r2SCAN run on Cu2MgAlSe4 (I-42m) finished: electric field gradient Vzz at Cu = 1.75 ×10²¹ V/m², copper electric field gradient (EFG) asymmetry parameter = 0.00, Cu NQCC (absolute value) = 9.32 MHz, position of the highest-frequency peak in the copper NQR spectrum = 4.66 MHz, electric field gradient Vzz at Mg = 0.31 ×10²¹ V/m², magnesium electric field gradient (EFG) asymmetry parameter = 0.00
r²SCAN+SOC run on Ca2AlTaO6 (I4/m) finished: SOC-induced valence-band spin splitting = 0.00 meV, valence-band spin-splitting strength αv = 0.00 eV Å, conduction-band split-off energy = 0.35 eV, spin-orbit-induced spin splitting in the conduction band = 0.00 meV, spin-splitting strength α in the conduction band = 0.00 eV Å
r²SCAN+rVV10 run on CsCdP (P4/nmm) finished: distance between the nearest cadmium and phosphorus atoms = 2.72 angstrom, distance between the nearest cesium and phosphorus atoms = 3.54 angstrom
HSE06 run on CsLaZn2Br8 (R-3) finished: calculated smallest direct band-gap energy Eg,dir = 4.37 eV, calculated Eg (with SOC) = 4.16 eV, calculated SOC-corrected minimum direct gap = 4.33 eV
r2SCAN run on Hf2ZrAl2 (P4/mbm) finished: shear elastic modulus = 79.0 GPa, Young's modulus = 194 GPa, Poisson ratio (ν) = 0.23, theoretical density = 8.38 g/cm³, bulk modulus B = 118 GPa, universal anisotropy index A^U = 0.52
r2SCAN run on Mg12IrIn6 (R-3) finished: small-sphere absorption in water over the 400–700 nm range = 9.7 μm²/μm³, small-sphere absorption in water over the 700–1350 nm range = 2.1 μm²/μm³
r2SCAN run on Mo2TcSe4 (P-1) finished: volume per atom = 22 A^3/atom
r2SCAN run on BiScNpO6 (P-31c) finished: site-resolved magnetic moment (Np) = 1.02 μB, site-resolved magnetic moment (O) = -0.04 μB